Formula	Symmetry	System	Method	Remark	Electron work function [eV]
Hf3Si(111)	Pm-3m	film 9.7 angstroms in thickness	DFT-r2SCAN	-	4.17
Y3N2(11-20)	R-3m	film 3.5 angstroms in thickness	HSE03	-	2.92
TaIr2	-	(010) film, ~12 Å thick, outermost Ir replaced by Co	DFT-PBEsol	-	4.58
Y4AgAl3	-	(110) film, ~10 Å thick, outermost Al replaced by Cd	HISS	-	3.61
NbIr	-	(001) film, ~10 Å thick, outermost Nb replaced by Ta	DFT-HSE06	-	4.30
Y4ZnAl	-	(101) film, about 10 Å thick	vdW-DF-cx	-	3.04
Zr2MoB6	P6/mmm	(10-10) surface, 18.6 Å film	SG4	-	4.04
La5Zn4Al	P4/mmm	(101) surface, 10.9 Å film	DFT-PBEsol	-	3.21
RhCo2Ni(110)	P4mm	film 7.2 angstroms in thickness	DFT-r2SCAN	-	4.58
Ca3Ag2Zn(100)	Cmmm	film 10.2 angstroms in thickness	DFT-r2SCAN	-	2.77
YNi4As2	P42/mnm	(001) surface, 9.3 Å film	SOGGA	-	4.20
MoVTe4	Cm	sheet, N = 2 layers	DFT (LDA)	doubtful	5.00
CoCu2Al4	R-3m	(11-20) surface, 4.1 Å film	DFT-PBEsol	-	4.36
Al2SiSe(110)	I-42d	film 6.0 angstroms in thickness	DFT-PBEsol	doubtful	4.91
Zr2O(001)	Pnnm	film 9.6 angstroms in thickness	DFT-r2SCAN	-	3.20
MnAu3	-	(100) film, ~8 Å thick, outermost Au replaced by Ag	HSE12s	-	4.13
La3Y2(0001)	R-3m	film 14.6 angstroms in thickness	DFT-HSE06	-	3.11
Au2Cu(001)	Pnma	film 8.3 angstroms in thickness	WC	doubtful	4.63
LaSnO	-	(100) film, about 10 Å thick (on the ordered crystal's own axes), with Lu for the outermost La	DFT-HSE06	-	3.40
Cr5Co(100)	Cmmm	film 4.0 angstroms in thickness	DFT-r2SCAN	doubtful: the cells may be in different spin or electronic states, so their differences needn't come from the stated change	4.79
Zr2N(001)	I4_1/amd	film 9.5 angstroms in thickness	r2SCAN+SOC	-	3.25
NbW2S5Te	-	sheet	DFT-PBEsol	doubtful	5.23
Sc3NiAl3Si2	-	(10-10) film, ca. 11 Å thick, in the ordered crystal's own setting, outermost Sc sites occupied by Ti	DFT-HSE06	-	3.83
ScNi(110)	Pm-3m	film 13.3 angstroms in thickness	DFT-PBEsol	-	3.60